Calculated properties

| crystal | system | method | remark | result |
|---|---|---|---|---|
| the aqueous oxidation of the Ge-H bond of Ge(GeH3)2(OH)-H (a cluster model of germanium) by peracetic acid | 3 further explicit waters, etchant at 1 mol/L, one-step oxidation | LC-ωPBE-D3(BJ)/SMD//B3LYP-D4 | this method missed its lab check; the change with temperature is unreliable; B3LYP-D4 and ωB97M-V disagree, so the saddle may be misplaced; ωB97M-V's barriers for Ge and SiGe are far above those from measured etch rates | log10 of the Eyring rate per bond in s⁻¹ (80 °C, 1 mol/L of etchant) -8.2 |
| HF attack on an InCl$_{2}$(H$_{2}$O)-SbH$_{2}$ cluster representing InSb with In–Sb bond rupture in aqueous medium | 3 further explicit waters, etchant at 1 mol/L, a path on which the metal first binds the new group | LC-ωPBE-D3(BJ)/SMD//B3LYP-D4 | this method missed its lab check; the change with temperature is unreliable; the metal has fewer neighbors than in many solids, so may react far more easily than its film; the metal may hold too few waters; ωB97M-V's barriers on metals are below measured ones | log10 of the Eyring rate per bond in s⁻¹ (80 °C, 1 mol/L of etchant) -0.7 |
| H$_{3}$PO$_{4}$ attack on a TiF$_{3}$-OTi(OH)$_{3}$ cluster representing TiO$_{2}$ with Ti–O bond rupture in aqueous medium | 3 further explicit waters, etchant at 1 mol/L, a path on which the metal first binds the new group | r2SCAN-D4/SMD//B3LYP-D4 | this method missed its lab check; the change with temperature is unreliable; the metal has fewer neighbors than in many solids, so may react far more easily than its film; the metal may hold too few waters; ωB97M-V's barriers on metals are below measured ones; forms with a further bridge, which can be much lower, were left out | log10 of the Eyring rate per bond in s⁻¹ (80 °C, 1 mol/L of etchant) 6.7; log10 of the Eyring rate per bond in s⁻¹ (160 °C, 1 mol/L of etchant) 8.0 |
| wet-etch step in which HCl in water breaks the Ge-O bond of Ge(OH)$_{3}$-OSi(OH)$_{3}$ (cluster model of the oxide formed on SiGe) | 3 further explicit waters, etchant at 1 mol/L, its parts already together, associative path | LC-ωPBE-D3(BJ)/SMD//B3LYP-D4 | this method missed its lab check; the change with temperature is unreliable | log10 of the Eyring rate per bond in s⁻¹ (80 °C, 1 mol/L of preassociated etchant) 6.9 |